Computed values

When a (100) slab of LaGa3Al in I4mm (slab thickness = 4.5 Å) is calculated with r2SCAN+SOC, the work function Φ is 4.4 eV.
When Mg3PdAl3Ge2 in P-62m is calculated with vdW-DF3-opt2, the volume per atom is 18 A^3/atom.
When LiTbSe2 in R-3m is calculated with vdW-DF2 (remark: doubtful: it includes the strain energy of another functional's geometry), the formation enthalpy is -1.7 eV per atom.
We ran r²SCAN on the (010) surface of Ba2AgCu in P21/m (6.9 Å film) and found that its average distance from each atom to its closest neighbor is 2.990 Å, its film thickness (nucleus to nucleus) is 4.819 Å and its shortest interatomic distance is 2.629 Å.
We ran HSE on the W_Sc defect (next to 7 Cu, 6 Sc and 1 Zn) in Sc6Cu5Zn in Cmmm (site fraction 1/18) and found that its near-Fermi-level density of states (DOS, window half-width ≈ 0.4 eV) is 0.565 states/eV per atom.
When the Ge_i[0] defect in ordered Sn0.5Ge0.5SSe in P3m1 (24-atom supercell) is calculated with HSE06+D3(BJ), the calculated maximum gap around the Fermi energy is 0.356 eV and the calculated energy of the lowest unoccupied state relative to the highest occupied state is 0.000 eV.
We ran r²SCAN on Mg3TaPd4 in P4/mmm and found that its volume per atom is 16 A^3/atom.
We ran r2SCAN+D3(BJ)-ATM on Ca2Zn3GaGe4 in P-4m2 and found that its near-Fermi-level density of states (DOS, window half-width ≈ 0.4 eV) is 0.192 states/eV per atom.
When the (100) surface of GdCuGa3 in I4mm (8.2 Å film) is calculated with GGA-PBEsol, the E_surf is 1.3 J/m².
When the Ni_Co defect in B2 cobalt monoaluminide (site fraction 1/16) is calculated with r²SCAN, the near-Fermi-level density of states (DOS, window half-width ≈ 0.4 eV) is 0.491 states/eV per atom.
We ran r²SCAN on the V_Pd[0] defect (10-fold site) in Pd7InBi2Te2 in I4/mmm (24-atom supercell) and found that its average outward displacement of the defect's nearest neighbors is -0.085 Å and its largest displacement of a host atom is 0.375 Å.
When Rh2AgAuP4O16 in C2/m is calculated with BEEF-vdW (remark: doubtful: it includes the strain energy of another functional's geometry), the formation enthalpy is -1.4 eV per atom.
When a neutral Si vacancy (site 1 of 3) in Ca2Rh3AlSi4 in P-4m2 (30-atom cell) is calculated with GGA-PBEsol, the near-Fermi-level density of states (DOS, window half-width ≈ 0.4 eV) is 0.494 states/eV per atom.
We ran PET-OMat-S+D3(BJ) (machine-learned potential) on a (11-20) slab of ordered Ba0.5Ca0.5As in P-6m2 (slab thickness = 11.8 Å) and found that its E_surf is 0.9 J/m².
When the Mo_Pd defect in MoSi2-type Ti2Pd (site fraction 1/9) is calculated with r²SCAN (remark: doubtful), the ΔE_sub is 1.1 eV.
When Cu3In in P63/mmc is calculated with r²SCAN, the near-Fermi-level density of states (DOS, window half-width ≈ 0.4 eV) is 0.306 states/eV per atom.
When Sc7Sn2Te2 in Imm2 is calculated with r²SCAN, the near-Fermi-level density of states (DOS, window half-width ≈ 0.4 eV) is 0.988 states/eV per atom.
We ran HSE on Zr2MoB6 in P6/mmm and found that its calculated bandgap energy is 0.0 eV.
We ran HSE on a (100) slab of SrTeF6 in C2/m (slab thickness = 13.4 Å) and found that its ionization potential (IP) is 8.0 eV.
When a film, in (100) orientation, of La2ScGe2 (approximately 8 Å thick, indexed in the unit cell of the ordered structure) is calculated with MS0, the work function Φ is 2.4 eV.
We ran r2SCAN+rVV10 on a (100) slab of ordered In0.8Al0.2As in I-4 (slab thickness = 19.0 Å) and found that its EA is 3.8 eV.
When CsHg2TlTe3Se in P1 is calculated with r²SCAN (remark: doubtful), the direction-averaged hole mass m_h (harmonic mean) is 1.729 m0.
When the H_O defect (next to 2 Zr) in ordered PbZr0.5Ti0.5O3 in Cm (site fraction 1/18) is calculated with HSE (remark: doubtful: the cell isn't fully relaxed), the calculated maximum gap around the Fermi energy is 2.294 eV, the calculated energy of the lowest unoccupied state relative to the highest occupied state is 1.219 eV, the total magnetic moment per cell is 1 Bohr magnetons and the largest single-site spin moment (m_max) is 0.679 Bohr magnetons.
When CrN (chromium(III) nitride) in I4/mmm is calculated with TASK, the largest single-site spin moment (m_max) is 2.883 Bohr magnetons. Experimentally, CrN (NaCl type) has an ordered moment of 2.4 μB (for Cr, low temperature, neutron diffraction).
We ran r2SCAN+rVV10 on a neutral S-on-Se antisite in Pb4S3Se in Pmmm (32-atom cell, from the pure elements) and found that its formation energy is -0.2 eV.
When a free-standing 2D crystal of Mg2Ga2S2Se3 in P-3m1 (1-layer) is calculated with r2SCAN+rVV10, the CBM effective mass is 0.16 m0.
When V3RuNi3Si5 in R3m is calculated with r²SCAN, the near-Fermi-level density of states (DOS, window half-width ≈ 0.4 eV) is 0.442 states/eV per atom, the spin polarisation in the vicinity of the Fermi level is 8.18 % and the largest single-site spin moment (m_max) is 0.946 Bohr magnetons.
When the S_i[0] defect in ordered Hg0.5Zn0.5S0.5Te0.5 in I212121 (pure-element reservoirs, 32-atom supercell) is calculated with GAM (remark: doubtful: it includes the strain energy of another functional's geometry), the formation energy is 1.7 eV.
We ran GGA-PBEsol on La2YO3 in P-3m1 and found that its near-Fermi-level density of states (DOS, window half-width ≈ 0.2 eV) is 0.433 states/eV per atom, its Voigt–Reuss–Hill shear modulus is 77.10 GPa, its VRH-averaged elastic modulus E is 196.1 GPa, its elastic tensor component C11 is 242.9 GPa, its elastic tensor component C12 is 72.47 GPa and its elastic tensor component C13 is 113.9 GPa.
We ran LDA+U on the Cu_Zn defect (site 2 of 2) in HZn2BO4 in P21 (site fraction 1/8) and found that its total magnetic moment per cell is 1 Bohr magnetons and its largest single-site spin moment (m_max) is 0.750 Bohr magnetons.
When a (100) slab of double perovskite Ba2CaReO6 in I4/m (slab thickness = 5.9 Å) is calculated with r2SCAN+SOC, the work function Φ is 2.4 eV.
We ran r2SCAN+SOC on Hf4Ta4GaSi3 in P2 (remark: doubtful: it includes the strain energy of another functional's geometry) and found that its formation enthalpy is -0.6 eV per atom.